First-principles data

B2PSb (R3m), +3% biaxial strain in the (11-20) plane by r2SCAN50 → computed energy band gap 2.68 eV
Ba₂ScAuO₄ (P4/mmm) by DFT (PBEsol) → V/N 17.4 A^3/atom